CuAu-I ordered InGaAs2 (space group P-4m2), Zn on Ga's site next to interstitial H, In and Ga in alternate (001) planes (the real alloy is mostly random), charge 0, Cs symmetry, local vibrational mode: the 3rd highest of 3, a bend or wag of H across its bond to As
functional: r²SCAN
mode kinetic energy fraction on the defect H: 0.94
fractional contribution to the kinetic energy of the mode from one arsenic atom located 1.52 Å from the defect hydrogen: 0.03
vibration angle of the defect's H atom with respect to the c-axis: 90 deg

tungsten trioxide (space group P2_1/c), N_O center, Wyckoff position 4e, coordinated by 2 W at 1.97 Å on average
functional: HSE06
remark: not checked against measurements
lowest thermodynamically stable charge state: -1 e

the gas-phase protolysis Ta(OH)2I3 + H2O → Ta(OH)3I2 + HI
functional: transition-state theory with Eckart tunneling on r2SCAN-D4//ωB97X-D3(BJ)
remark: the same calculation in ωB97M-V missed its lab check on rates; overstated, as the saddle lies below the reactants
log10 k at 100 °C (high-pressure limit, k in cm³ molecule⁻¹ s⁻¹): -12.4
log10 k at 200 °C (high-pressure limit, k in cm³ molecule⁻¹ s⁻¹): -12.8
log10 k at 300 °C (high-pressure limit, k in cm³ molecule⁻¹ s⁻¹): -13.0
log10 k at 400 °C (high-pressure limit, k in cm³ molecule⁻¹ s⁻¹): -13.1

F-covered monoclinic ZrO2(-111), 18.0 F atoms/nm², reaction Zr* + F* + Hacnac(g) → Zr(acnac)* + HF(g) (acnac = 4-iminopent-2-en-2-olate) at a top Zr atom (originally bonded to 6 F; already out on the surface, 6.4 Å from its lattice site), on a reconstructed surface, cell area 1.33 nm²
functional: r2SCAN+rVV10
remark: not checked against measurements; includes a rearrangement of the surface; the surface has many rebuilt forms, and lower ones may exist; the surface is metastable, as it has a lower form
ΔE_rxn for the ligand-uptake step: -0.97 eV

amorphous Si2N2O surface bearing 1.7 NH2 groups, 3.4 OH groups and 3.4 NH groups per square nanometer, etch step (*N)(*O)2Si(NH2) + HF(g) → (*N)(*O)SiF(NH2) + *OH (HF breaking the Si-O back bond, with a neighbouring group of the surface as the proton's relay), central Si with r(Si–O) = 1.63, 1.64 Å and r(Si–N) = 1.71, 1.72 Å before reaction, scissile bond 1.63 Å, A_cell = 1.18 nm²
functional: transition-state theory on r2SCAN+rVV10
remark: this method missed its lab check on barriers; its edge-sharing tetrahedra may be unusually reactive; one patch of a glass that a learned potential made; one site of one small amorphous model; the surface is metastable, as it has a lower form
log10(r/s⁻¹) for barrier crossing per vacant site from the gas at 1 Torr and 250 °C: -5.9
log10(r/s⁻¹) for barrier crossing per vacant site from the gas at 1 Torr and 600 °C: -2.6
log₁₀ of the surface reaction rate constant k (s⁻¹) from the adsorbed state at 25 °C: -17.0
log₁₀ of the surface reaction rate constant k (s⁻¹) from the adsorbed state at 250 °C: -4.1
log₁₀ of the surface reaction rate constant k (s⁻¹) from the adsorbed state at 600 °C: 2.9

Zn4SeS3 (space group P-43m), interstitial Ag, an ordered alloy, in the growth that favours it most, with chemical potentials relative to the elements of 0 eV for Ag
functional: r2SCAN with HSE06 band edges
remark: a lower state may be missing; the defect may not keep this charge in a larger cell; not checked against measurements
defect formation energy ΔH_D,q (q = +2, E_F = E_V): 1.23 eV

Au/Mo(110) (single adatom, 1.5% biaxial compression)
functional: r2SCAN+rVV10
nearest Mo neighbor distance in the transition-state geometry of the most favorable hop: 2.63 angstrom
vertical distance above the clean surface's outermost atom at the saddle of the minimum-barrier hop: 2.22 angstrom
q_Bader at the saddle point of the easiest hop: -0.52 e
absolute Hirshfeld spin moment of the adatom at the saddle point of the easiest hop: 0.00 μB

4H-SiC (space group P63mc), Si on C's site next to Si on C's site, in its lowest form at each charge
functional: HSE06
remark: not checked against measurements
variation in defect formation energy with Fermi level at the top of the valence band, charge state +1, isotropic volume change of -1.5%: 629 meV
variation in defect formation energy with Fermi level at the top of the valence band, charge state +1, isotropic volume change of +1.5%: -616 meV
ΔE_form (-2% biaxial strain, (001) plane, q = +1, E_F at VBM): 1370 meV
ΔE_form (+2% biaxial strain, (001) plane, q = +1, E_F at VBM): -1190 meV
E_form(ε = -1%) − E_form(ε = 0), uniaxial σ ∥ [100], q = +1, E_F = E_V, lowest-energy orientation: 191 meV
E_form(ε = +1%) − E_form(ε = 0), uniaxial σ ∥ [100], q = +1, E_F = E_V, lowest-energy orientation: -283 meV

Ru interfacial diffusion along the coincidence boundary between Rh(111) and 3C-SiC(111) terminated by Si, 4:3 surface unit cells, twist angle 30°, in-plane strain in SiC of 0.7% and 0.7%
functional: RPBE
remark: the same calculation in r2SCAN missed its lab check; an idealized interface; not relaxed in its magnetic state
minimum activation energy over directions, referenced to bulk diffusion: -0.51 eV
lowest grain-boundary diffusion activation energy relative to bulk, including the segregation energy: -0.51 eV

HfO2 (space group P42/nmc), In on Hf's site
functional: r2SCAN with HSE06 band edges
remark: the host's gap may be too narrow; the carriers probably lie mostly on the host's atoms; set by a bond between the host's own atoms, which hardly bind the guest; this method missed its lab check
transition level ε(1+/1-) measured from the VBM: 1.37 eV
transition level ε(1+/1-) measured down from the CBM: 5.00 eV

HCN(ads) → CN(ads) + H(ads) on Al/Cu-terminated θ-CuAl2(101)
functional: rev-vdW-DF2
remark: not checked against measurements
surface reaction energy ΔE, each adsorbate in its own cell: 0.42 eV

gas-phase reaction of Ru(C6H6) with HF giving the oxidative-addition product RuH(C6H6)F
functional: PBE0-D3(BJ) on a saddle from the learned potential OrbMol-v2
remark: not checked against measurements; DFT didn't confirm this saddle
electronic energy of the singlet transition state relative to the separated reactants: 44.8 kJ/mol